When BaCaTaN3 (P21) is calculated with r²SCAN, the mass density is 5.87 g/cm3, the signed distance to the hull of all other phases (positive above) is 29 meV per atom and the E_coh per atom is 5.78 eV/atom.

In the lab, CuS (P63/mmc) shows a cohesive energy of 668 kJ/mol (heats of formation). In the lab, CuS (covellite, P63/mmc) shows a density of 4.68 g/cm³ (specific gravity). When CuS (P4/nmm) is calculated with r²SCAN, the mass density is 4.47 g/cm3, the E_coh per atom is 3.53 eV/atom and the DOS at EF is 0.979 per eV per atom.

When Pb9Mn3O16 (P-4n2) is calculated with r²SCAN, the mass density is 8.39 g/cm3, the signed distance to the hull of all other phases (positive above) is 31 meV per atom and the E_coh per atom is 4.35 eV/atom.

When CdAlGe3Si3AsS (R3m) is calculated with r²SCAN, the mass density is 4.08 g/cm3 and the E_coh per atom is 3.87 eV/atom.

When CuRhTe2 (P-3m1) is calculated with r²SCAN, the mass density is 8.58 g/cm3, the signed distance to the hull of all other phases (positive above) is 109 meV per atom, the E_coh per atom is 3.71 eV/atom and the DOS at EF is 0.34 per eV per atom.

When LaYZnGaGeAsO2 (R3m) is calculated with r2SCAN+rVV10, the mass density is 6.09 g/cm3 and the E_coh per atom is 5.18 eV/atom.

We ran r²SCAN on PdAu3Be4 (R3) and found that its mass density is 12.13 g/cm3, its signed distance to the hull of all other phases (positive above) is 24 meV per atom, its E_coh per atom is 3.92 eV/atom and its DOS at EF is 0.28 per eV per atom.

When Ti3Mo4C7 (R3m) is calculated with r²SCAN, the mass density is 7.14 g/cm3, the signed distance to the hull of all other phases (positive above) is 16 meV per atom, the E_coh per atom is 6.97 eV/atom and the DOS at EF is 0.13 per eV per atom.

We ran r²SCAN on GaSiPN4 (R-3) and found that its mass density is 4.07 g/cm3, its signed distance to the hull of all other phases (positive above) is -56 meV per atom and its E_coh per atom is 5.12 eV/atom.

We ran r2SCAN+rVV10 on NaBeP (P63/mmc) and found that its mass density is 2.06 g/cm3, its signed distance to the hull of all other phases (positive above) is -112 meV per atom and its E_coh per atom is 3.44 eV/atom.

We ran r²SCAN on KZr5N6 (P-6m2) and found that its mass density is 6.11 g/cm3, its signed distance to the hull of all other phases (positive above) is 15 meV per atom, its E_coh per atom is 6.57 eV/atom and its DOS at EF is 0.19 per eV per atom.

We ran r²SCAN on CaThTa2O8 (C2) and found that its mass density is 8.13 g/cm3, its signed distance to the hull of all other phases (positive above) is 29 meV per atom and its E_coh per atom is 7.38 eV/atom.